DFT results

GGA-PBEsol gives Au3Mg2Zn in P-3m1, #164 a volume per atom of 16.5 Å³/atom.
PET-MAD-S 1.6 (machine-learned potential) predicts that AlIn3 in I4/mmm, #139 (remark: doubtful: the cell and its end members may not have kept one structure) has a ΔE_mix vs. I4/mmm In and I4/mmm Al of 133.8 meV atom⁻¹.